{"formula": "In2SeS", "sg": "P3m1", "xc": "HSE06", "electronic part of the relative permittivity (ε_el)": 6.17, "refraction index": 2.48, "linear birefringence": 0.252, "sub-bandgap reflectance": 0.181, "clamped-ion polarisability [Å³ per formula unit]": 19.4}
{"formula": "BaSe2O5", "sg": "P21/c", "xc": "r²SCAN", "electronic part of the relative permittivity (ε_el)": 3.33, "ionic permittivity": 6.04, "refraction index": 1.82, "linear birefringence": 0.037, "sub-bandgap reflectance": 0.085, "clamped-ion polarisability [Å³ per formula unit]": 13.7}
{"formula": "Ag2HPO4", "sg": "P3_112", "xc": "r²SCAN", "remark": "has imaginary modes", "electronic part of the relative permittivity (ε_el)": 3.50, "refraction index": 1.87, "linear birefringence": 0.008, "sub-bandgap reflectance": 0.092, "clamped-ion polarisability [Å³ per formula unit]": 10.8, "frequency of the highest polar LO mode [cm-1]": 1377, "measured": "Ag2HPO4 (phase not stated): refractive index 1.8036 (single crystal, at 589 nm, in the basal plane, hexagonal, relative to air)"}
{"formula": "LaTaS4", "sg": "I4_1/amd", "xc": "HSE06", "electronic part of the relative permittivity (ε_el)": 5.43, "refraction index": 2.33, "linear birefringence": 0.240, "sub-bandgap reflectance": 0.160, "clamped-ion polarisability [Å³ per formula unit]": 24.0}
{"formula": "Ba2MnAs2", "sg": "Ibam", "xc": "r2SCAN+rVV10 and PBEsol+U", "electronic part of the relative permittivity (ε_el)": 10.2, "ionic permittivity": 9.01, "refraction index": 3.19, "linear birefringence": 0.398, "sub-bandgap reflectance": 0.274, "clamped-ion polarisability [Å³ per formula unit]": 27.4}
{"formula": "alpha-SrUO4", "xc": "r²SCAN", "electronic part of the relative permittivity (ε_el)": 5.63, "ionic permittivity": 13.7, "refraction index": 2.37, "linear birefringence": 0.370, "sub-bandgap reflectance": 0.166, "clamped-ion polarisability [Å³ per formula unit]": 11.9}
{"formula": "Cs2NaCeCl6", "sg": "Fm-3m", "xc": "HSE06", "electronic part of the relative permittivity (ε_el)": 2.58, "refraction index": 1.61, "linear birefringence": 0.000, "sub-bandgap reflectance": 0.054, "clamped-ion polarisability [Å³ per formula unit]": 27.1}
{"formula": "ZnCr2Te4", "sg": "Fd-3m", "xc": "HSE06", "electronic part of the relative permittivity (ε_el)": 11.5, "refraction index": 3.40, "linear birefringence": 0.000, "sub-bandgap reflectance": 0.297, "clamped-ion polarisability [Å³ per formula unit]": 33.9}
{"formula": "BaAuF6", "sg": "P-1", "xc": "r2SCAN and HSE06", "electronic part of the relative permittivity (ε_el)": 3.02, "ionic permittivity": 5.15, "refraction index": 1.74, "linear birefringence": 0.284, "sub-bandgap reflectance": 0.073, "clamped-ion polarisability [Å³ per formula unit]": 11.3}
{"formula": "K2ZrF6", "sg": "Cmcm", "xc": "HSE06", "electronic part of the relative permittivity (ε_el)": 2.18, "refraction index": 1.48, "linear birefringence": 0.018, "sub-bandgap reflectance": 0.037, "clamped-ion polarisability [Å³ per formula unit]": 8.73, "measured": "K2ZrF6 (monoclinic, C2/c): refractive index 1.465"}
{"formula": "MnSc2S4", "sg": "C2/m", "xc": "HSE06", "electronic part of the relative permittivity (ε_el)": 6.58, "refraction index": 2.57, "linear birefringence": 0.147, "sub-bandgap reflectance": 0.193, "clamped-ion polarisability [Å³ per formula unit]": 22.0}
{"formula": "RhAsP", "sg": "P2_1/c", "xc": "r²SCAN", "electronic part of the relative permittivity (ε_el)": 21.5, "ionic permittivity": 6.57, "refraction index": 4.64, "linear birefringence": 0.311, "sub-bandgap reflectance": 0.417, "clamped-ion polarisability [Å³ per formula unit]": 10.2}
{"formula": "RbZn2(BO3)Br2", "sg": "R32", "xc": "HSE06", "electronic part of the relative permittivity (ε_el)": 2.48, "refraction index": 1.57, "linear birefringence": 0.035, "sub-bandgap reflectance": 0.050, "clamped-ion polarisability [Å³ per formula unit]": 16.7}
{"formula": "kukharenkoite-(La) (Ba2La(CO3)3F)", "xc": "HSE06", "electronic part of the relative permittivity (ε_el)": 2.83, "refraction index": 1.68, "linear birefringence": 0.147, "sub-bandgap reflectance": 0.065, "clamped-ion polarisability [Å³ per formula unit]": 19.7}
{"formula": "SrRh2(SeO3)4", "sg": "P2/m", "xc": "r²SCAN", "electronic part of the relative permittivity (ε_el)": 4.57, "ionic permittivity": 3.83, "refraction index": 2.14, "linear birefringence": 0.148, "sub-bandgap reflectance": 0.132, "clamped-ion polarisability [Å³ per formula unit]": 34.4}
{"formula": "Ag2GeF8", "sg": "C2/m", "xc": "r2SCAN+rVV10 and HSE06", "electronic part of the relative permittivity (ε_el)": 2.80, "ionic permittivity": 4.71, "refraction index": 1.67, "linear birefringence": 0.240, "sub-bandgap reflectance": 0.063, "clamped-ion polarisability [Å³ per formula unit]": 12.6}
{"formula": "V2F7", "sg": "C2/c", "xc": "r2SCAN+U and HSE06", "electronic part of the relative permittivity (ε_el)": 2.31, "ionic permittivity": 4.79, "refraction index": 1.52, "linear birefringence": 0.027, "sub-bandgap reflectance": 0.043, "clamped-ion polarisability [Å³ per formula unit]": 9.36}
{"formula": "Ag3CuS2", "sg": "I4_1/a", "xc": "r²SCAN", "electronic part of the relative permittivity (ε_el)": 8.74, "ionic permittivity": 7.68, "refraction index": 2.96, "linear birefringence": 0.040, "sub-bandgap reflectance": 0.245, "clamped-ion polarisability [Å³ per formula unit]": 19.8}
{"formula": "NaDy(SO4)2·H2O", "sg": "P3_121", "xc": "HSE06", "electronic part of the relative permittivity (ε_el)": 2.49, "refraction index": 1.58, "linear birefringence": 0.050, "sub-bandgap reflectance": 0.050, "clamped-ion polarisability [Å³ per formula unit]": 13.5}
{"formula": "RbBe2F5", "sg": "C2", "xc": "HSE06", "electronic part of the relative permittivity (ε_el)": 1.81, "refraction index": 1.35, "linear birefringence": 0.007, "sub-bandgap reflectance": 0.022, "clamped-ion polarisability [Å³ per formula unit]": 5.72, "measured": "RbBe2F5 (phase not stated): refractive index 1.332 (mean index)"}
{"formula": "AgZn2AlTe4", "sg": "I-42m", "xc": "HSE06", "electronic part of the relative permittivity (ε_el)": 7.34, "refraction index": 2.71, "linear birefringence": 0.005, "sub-bandgap reflectance": 0.212, "clamped-ion polarisability [Å³ per formula unit]": 37.8}
{"formula": "MgPdF6", "sg": "P-31c", "xc": "r²SCAN", "electronic part of the relative permittivity (ε_el)": 2.79, "ionic permittivity": 2.34, "refraction index": 1.67, "linear birefringence": 0.011, "sub-bandgap reflectance": 0.063, "clamped-ion polarisability [Å³ per formula unit]": 8.37}
{"formula": "Ba3LaBiS6", "sg": "R-3c", "xc": "r2SCAN and r2SCAN+rVV10", "electronic part of the relative permittivity (ε_el)": 5.90, "ionic permittivity": 13.5, "refraction index": 2.43, "linear birefringence": 0.189, "sub-bandgap reflectance": 0.174, "clamped-ion polarisability [Å³ per formula unit]": 46.7}
{"formula": "AgAlTeSe", "sg": "Cc", "xc": "HSE06", "electronic part of the relative permittivity (ε_el)": 6.57, "refraction index": 2.56, "linear birefringence": 0.055, "sub-bandgap reflectance": 0.193, "clamped-ion polarisability [Å³ per formula unit]": 16.8}
{"formula": "Sr5Ga6O14", "sg": "P2_1/c", "xc": "HSE06", "electronic part of the relative permittivity (ε_el)": 3.13, "refraction index": 1.77, "linear birefringence": 0.011, "sub-bandgap reflectance": 0.077, "clamped-ion polarisability [Å³ per formula unit]": 36.0}
{"formula": "SrZrWO6", "sg": "P-31c", "xc": "HSE06", "electronic part of the relative permittivity (ε_el)": 3.70, "refraction index": 1.92, "linear birefringence": 0.278, "sub-bandgap reflectance": 0.100, "clamped-ion polarisability [Å³ per formula unit]": 14.9}
{"formula": "Ag2HfF7", "sg": "C2/c", "xc": "HSE06", "electronic part of the relative permittivity (ε_el)": 5.41, "refraction index": 2.33, "linear birefringence": 1.553, "sub-bandgap reflectance": 0.159, "clamped-ion polarisability [Å³ per formula unit]": 16.9}
{"formula": "Sn4(C2O4)(PO4)2", "sg": "P2_1/c", "xc": "HSE06", "electronic part of the relative permittivity (ε_el)": 3.43, "refraction index": 1.85, "linear birefringence": 0.137, "sub-bandgap reflectance": 0.089, "clamped-ion polarisability [Å³ per formula unit]": 33.1}
{"formula": "Cs2AgVS4", "sg": "Fddd", "xc": "r2SCAN and r2SCAN+rVV10", "electronic part of the relative permittivity (ε_el)": 4.14, "ionic permittivity": 2.53, "refraction index": 2.03, "linear birefringence": 0.333, "sub-bandgap reflectance": 0.116, "clamped-ion polarisability [Å³ per formula unit]": 29.6}
{"formula": "ZnAlPS", "sg": "R3m", "xc": "HSE06", "electronic part of the relative permittivity (ε_el)": 6.13, "refraction index": 2.48, "linear birefringence": 0.004, "sub-bandgap reflectance": 0.180, "clamped-ion polarisability [Å³ per formula unit]": 12.1}
{"formula": "Ti(N3)Cl3", "sg": "P-1", "xc": "r2SCAN and r2SCAN+rVV10", "electronic part of the relative permittivity (ε_el)": 3.68, "ionic permittivity": 2.22, "refraction index": 1.92, "linear birefringence": 0.226, "sub-bandgap reflectance": 0.099, "clamped-ion polarisability [Å³ per formula unit]": 15.6}
{"formula": "HfS3", "sg": "Cmcm", "xc": "HSE06", "electronic part of the relative permittivity (ε_el)": 6.22, "refraction index": 2.49, "linear birefringence": 0.484, "sub-bandgap reflectance": 0.183, "clamped-ion polarisability [Å³ per formula unit]": 12.6}